{"compound": "Nb2SnSSe5", "space_group": "No. 156", "method": "LDA", "volume per atom [Å³/atom]": 22}
{"compound": "WAl3", "space_group": "Pm-3m", "system": "on the lattice of TiAl3", "method": "SevenNet-l3i5 (machine-learned potential)", "remark": "without LO-TO splitting", "highest Γ-point phonon frequency [cm^-1]": 314}
{"compound": "Ca3Zn", "space_group": "No. 221", "method": "HSE06", "volume per atom [Å³/atom]": 34}
{"compound": "Nb2MoAu", "space_group": "No. 123", "method": "PET-OMAD-S (machine-learned potential)", "elastic stiffness c44 [GPa]": 68.26, "Hill-averaged Poisson ratio": 0.357, "vL (polycrystal) [km s⁻¹]": 4.874, "shear sound speed (polycrystalline) [km s⁻¹]": 2.299, "elastic Debye temperature θD [K]": 300.6}